Computed values

According to r2SCAN+rVV10, Cd3S2Cl2 [R-3m] has an E_form of -1.04 eV per atom.
According to r²SCAN, CuAl2PN4 [I-42m] has an E_form of -1.00 eV per atom.
At the GGA-PBEsol level, LaFe2Si2C [I4/mmm] shows an E_form of -0.39 eV per atom.
According to r²SCAN, Sc2Hf3B2C4 [Cmcm, #63] has an E_form of -0.86 eV per atom.
At the r²SCAN level, Ba24Zr3RuO31S [P4mm, #99] shows an E_form of -2.83 eV per atom.
At the r²SCAN level, Li2YSiN3 [C2/m] shows an E_form of -1.20 eV per atom.
According to r²SCAN, ZrMn6Ge6 [P6/mmm, #191] has an E_form of -0.28 eV per atom.
At the r2SCAN+rVV10 level, Chevrel-phase ThMo6S8 shows an E_form of -1.11 eV per atom.
At the r²SCAN level, Mn2Ni3In [P-3m1, #164] shows an E_form of -0.23 eV per atom.
At the r²SCAN level, PtV2O6 [P-1, #2] shows an E_form of -2.01 eV per atom.
According to r²SCAN, CsTh2Co2Ni4Si4As2 [I4/mmm, #139] has an E_form of -0.67 eV per atom.
At the r²SCAN level, HfNiB [Pnma, #62] shows an E_form of -0.63 eV per atom.
According to r2SCAN+rVV10, Sc4SbAs3H [Pmm2, #25] (spin-restricted) has an E_form of -1.12 eV per atom.
At the r²SCAN level, Sc4GeP2Se [P4/mmm, #123] shows an E_form of -1.54 eV per atom.
According to r²SCAN, Rb3GdMgHfO6 [C2] has an E_form of -2.72 eV per atom.
At the r²SCAN level, Li4MgN2 [R-3m] shows an E_form of -0.44 eV per atom.
According to HSE, Ag2ZnSiTe4 [I-4, #82] has an E_form of -0.30 eV per atom.
At the r²SCAN level, Ni2RhP2 [Cmcm, #63] shows an E_form of -0.47 eV per atom.
At the r2SCAN+rVV10 level, CsBaTi5NbBi4Sb4 [Fmm2] shows an E_form of -0.56 eV per atom.
According to r²SCAN, KZr2Ir3Pd2Al2SbAs [P3m1, #156] has an E_form of -0.89 eV per atom.
At the r2SCAN+rVV10 level, Pt2SnBi [P-6m2, #187] shows an E_form of -0.42 eV per atom.
According to r²SCAN, mercury thioindate thiospinel has an E_form of -0.65 eV per atom.
At the r²SCAN level, Li2MgPd2 [P-3m1, #164] shows an E_form of -0.35 eV per atom.
At the r2SCAN+rVV10 level, Na2CaCu2GeSiSe6 [P1, #1] shows an E_form of -0.88 eV per atom.